an O vacancy with added N near the interface of amorphous Al2O3 on bixbyite In2O3(001) (5.2 Å into the amorphous Al2O3 from interface 1) was studied in DFT-HSE06 (remark: one site in one model; shallow levels aren't counted; the passivant doesn't stay bonded at the defect; the defect moves or rebonds away from this site; includes a wider rearrangement of the stack; a more oxidized form may be more stable; its depth differs with its charge), where its thermodynamically stable charge state q at E_F = E_v of bixbyite In2O3 equals 5 e.